formula & symmetry & method & result \\
\hline
Ru2RhAl3 & Cmmm & r²SCAN & electron-phonon resistivity at 300 K 8.1 μΩ·cm \\
yttrium oxide (Y$_2$O$_3$) & #194 & HSE06 & softest optical mode frequency at q = 0 (negative if unstable) 41.04 cm-1 \\